DFT results

Task: estimate the r²SCAN+U result for a substitutionally disordered alloy of YV₀.₇₅Co₀.₂₅O₃ (Pnma).
Answer: site-averaged size of the atomic-sphere spin moment on vanadium 1.28 μB and site-averaged size of the atomic-sphere spin moment on cobalt 2.15 μB

Q: What does DFT (r2SCAN) give for a random alloy of Nb0.25Mn0.75Rh (Pm-3m)?
A: The site-averaged size of the atomic-sphere spin moment on manganese is 4.02 μB and the site-averaged size of the atomic-sphere spin moment on rhodium is 0.13 μB.